At the r2SCAN level, (100) cleavage through a layer of substitutional Ru on Ti sites in titanium nitride (TiN) [Fm-3m, no. 225] (2.79 Ru per nm² or 1 per 4 primitive cells of the plane, neutral cell, cut between atomic planes 2.12 Å apart, with Ti and N outermost on both sides) (remark: not checked against measurements; may depend on the slab's thickness) shows a change in relaxed work of separation per Ru atom (bulk-to-surface segregation energy, negative if embrittling) of -0.51 eV, a relative change in relaxed work of separation with respect to the pure crystal of -7.7 % and a relaxed work of separation W_sep (both surfaces combined) of 2.73 J m⁻².

At the HSE06 on r2SCAN geometries level, an O atom (bonded to 1 Ga and 2 Zn; 3.32 Å from the defect) at interstitial H (charge +1; as a hydroxyl; nearest metals Zn at 2.4 Å, Ga at 2.5 Å, In at 2.7 Å, In at 2.7 Å and In at 3.0 Å) in amorphous In-Ga-Zn-O (In:Ga:Zn = 5:1:6) (remark: such values missed their lab check; a learned potential made the glass; includes a lasting rearrangement of the glass) shows a NQCC C_Q for ¹⁷O of 4.83 MHz.